Computed values

PBEsol ΔSCF on r²SCAN+rVV10 geometries run on AlN(10-10) with one OH on each surface Al atom and one H on each surface N atom, Al atom (bonded to 2 C and Cl, and to O of the surface) of intact adsorbed AlMe2Cl, adsorbate coverage of 1.08 per nm² (remark: not checked against measurements; the surface is metastable, as it has a lower form) finished: Al 2p3/2 BE shift from the vapor-phase Me2AlCl value for Al with bonds to 2 C and Cl = -2.58 eV
r²SCAN ΔSCF on r²SCAN+rVV10 geometries run on hydroxylated α-Al2O3(0001), with 15.3 bridging OH per nm², Al atom (in C2H6AlO; bonded to O and C, and to 2 O of the surface) of the adsorbed product of the step O-AlMe2* + H2O2 → O-AlMe(OMe)* + H2O (earlier: AlMe3 monomer binds at O-H and loses Me as CH4), coverage 0.73 per nm² (remark: its lab check passed, but had no case like this; the product may have lower forms) finished: Al 2p3/2 CLS relative to the substrate component = -0.02 eV, initial-state contribution to the substrate-referenced aluminum 2p3/2 binding-energy shift = -0.35 eV, core-hole screening contribution to the Al 2p3/2 BE shift relative to the substrate signal = 0.33 eV
PBEsol ΔSCF on r²SCAN+rVV10 geometries run on clean (0001) surface of β-Si3N4, Al atom (bonded to 3 N of the surface) of reacted AlEt3 (split into Al (on N) and 3 × C2H5 (on Si)), adsorbate coverage of 0.67 per nm² (remark: not checked against measurements; the surface is metastable, as it has a lower form; other products may be lower) finished: aluminum 2p3/2 binding energy minus that of aluminum bonded to 3 carbon atoms in gaseous AlEt3 = 1.21 eV